Simulation summary

[r²SCAN] 4H-SiC, B_i center, overall spin moment 1 μB when the defect charge is +2, 0 μB when it is +1 (remark: such energies were too low in their lab check): vertical emission energy for radiative capture of an electron by the defect in charge state +2 = 1.02 eV, vertical excitation energy from the defect level to the CBM, initial charge state +1 = 2.09 eV, classical (Franck-Condon) emission energy for radiative hole capture at charge +1 = 0.51 eV, E_abs for hole photoemission to the valence band from q = +2 (vertical) = 1.59 eV
[PBEsol ΔSCF on r2SCAN+rVV10 geometries] H/Si(100)-(2×1) (1 ML, one H per dimer atom), surface Si atom (bonded to H and 2 Si, and to Cl of the adsorbate; 0.1 Å above the adsorbate-free surface's top heavy atom) beside reacted PCl3 (split into Cl2P (on Si) and Cl (on Si)), adsorbed at a surface density of 0.85 × 10¹⁴ per cm² (remark: its lab check passed, but had no case like this; other products may be lower): Si 2p3/2 core-electron binding energy (CEBE) from the adsorbate-free substrate's vacuum level on a scale anchored to one measured line = 105.03 eV, Si 2p3/2 relative binding energy (substrate line set to zero) = 1.04 eV
[transition-state theory on HSE06-D3(BJ)//r2SCAN+rVV10] a-SiO2 (4.1 OH/nm²), reaction O-H* + Ru(PhEt)(Et-chd) → O-Ru(PhEt)(Et-chd·H)* (Ru(PhEt)(Et-chd) = (1-ethyl-1,4-cyclohexadiene)(ethylbenzene)ruthenium) at a full inhibitor layer of acetic acid (bound by AcOH + OH* → C2H3O2* + H2O; 3.4 per nm²), less one molecule per cell,, 1.45 nm² supercell, gas pressure 10 Pa (remark: not checked against measurements; a spectator ligand has slipped on or left its metal; an unconfirmed saddle; one patch of a glass that a learned potential made; the slab has a lower form; with estimated vibrations): log10 of the back-reaction rate constant in s⁻¹ at 250 °C = 7.5
[HSE06 (partly with r2SCAN force constants) + T-matrix and Boltzmann transport] monoclinic Ga2O3, As_O center, threefold-coordinated O site with two tetrahedral Ga neighbors, -1 charge state, As displaced off-site, free-carrier scattering neglected, defect concentration 1×10²⁰ cm⁻³ (remark: the same calculation in r2SCAN missed its lab check on dopants that give free carriers; the longest shear waves are probably too slow): mode-averaged phonon scattering rate at 1 THz due solely to defect-induced mass disorder = 0.057 ns⁻¹
[harmonic transition-state theory on RPBE//rev-vdW-DF2] Ta(CH3)3Cl2* + H* → Ta(CH3)2Cl2* + CH4* on Al-terminated Al3Ta(110) (remark: an adsorbed state has a lower form, perhaps behind a barrier; a lower minimum lies just before the saddle): log10 k_fwd (s⁻¹ per site, unit coverages) at 200 °C = 1.7, log10 k_fwd (s⁻¹ per site, unit coverages) at 300 °C = 3.2, log10 k_fwd (s⁻¹ per site, unit coverages) at 400 °C = 4.2
[PBEsol ΔSCF on r2SCAN+rVV10 geometries] bare RuAl(110) surface, surface Ru atom (bonded to 6 Al and 4 Ru, and to O of the adsorbate; 0.1 Å above the adsorbate-free surface's top heavy atom) beside intact adsorbed CO2, adsorbed at a surface density of 1.00 × 10¹⁴ per cm² (remark: its lab check passed, but had no case like this): Ru 3d5/2 relative binding energy (substrate line set to zero) = 0.19 eV
[rev-vdW-DF2] the reaction Ti(CH2)(CH3)Cp2* → Ti(CH3)Cp2* + CH2* on Si-terminated C54-TiSi2(111) (remark: this method missed its lab check): forward barrier Ea,fwd, referenced to the adsorbed reactant = 0.70 eV
[rev-vdW-DF2] reaction Ru(C2H5)Cp(CO)2* → Ru(cyclo[CCHCHCHCH])(C2H5)(CO)2* + H* on Ru(0001) precovered with 3.8 NH per nm², in-plane cell area 1.59 nm² (remark: this method missed its lab check on clean surfaces' barriers; the barrier may be too high, as the path starts above the reactants' lowest state): forward barrier Ea,fwd, referenced to the adsorbed reactant = 0.47 eV, ETS relative to the gas-phase reactant = -1.86 eV, ΔΔE_TS (covered − clean, each vs. gas phase) = 0.76 eV
[LAK with a full core hole on r2SCAN geometries] amorphous indium gallium zinc oxide with an atomic ratio of In:Ga:Zn = 1:2:1, O atom (neighbours Ga at 1.89 Å (which has 4 O), In at 2.14 Å (6 O), In at 2.18 Å (5 O), In at 2.47 Å (6 O)), melt-quench model no. 4, without defects, 1 eV smearing, energy calibration from the experimental ZnO peak position (remark: not checked against measurements; a learned potential made the glass): maximum cross-section σ_max of the 1st of 2 O K-edge absorption peaks = 0.98 Mb, oxygen K-edge photoabsorption cross section at peak 2 of 2 = 0.93 Mb
[LAK on r2SCAN geometries] amorphous InGaZnO4 of low density (5.24 g/cm³), O atom (bonded to 1 In and 2 Ga; 3.06 Å from the defect) at an O vacancy holding one H (charge +1; as H on metal; the missing O was bonded to 2 Ga and 1 Zn; nearest metals Ga at 1.8 Å, Ga at 2.1 Å, Zn at 2.7 Å, In at 3.6 Å and In at 3.9 Å) (remark: such values missed their lab check; a learned potential made the glass): C_Q(¹⁷O) = -4.08 MHz
[HSE06 on r2SCAN geometries] amorphous oxide of In and Ga in the atomic ratio 1:2, O atom (bonded to 1 In and 2 Ga; 3.26 Å from the defect) at interstitial H (charge +1; as a hydroxyl; nearest metals Ga at 2.5 Å, Ga at 2.6 Å, In at 2.7 Å, Ga at 2.7 Å and In at 2.9 Å) (remark: such values missed their lab check; a learned potential made the glass; includes a lasting rearrangement of the glass): C_Q(¹⁷O) = 3.21 MHz
[r²SCAN] amorphous indium gallium zinc oxide with an atomic ratio of In:Ga:Zn = 5:1:6, In atom (bonded to 5 O at 2.04 to 2.20 Å), no defects, quench #4 (remark: such values missed their lab check, which had only other elements; a learned potential made the glass): quadrupole coupling constant C_Q of ¹¹⁵In = -141 MHz, asymmetry parameter η of the electric field gradient tensor = 0.82